First-principles data

Calculations on Pt5Ge (C2/m) with PBEsol with the coupling to phonons yield a Sommerfeld coefficient of 13.60 mJ/(mol K²).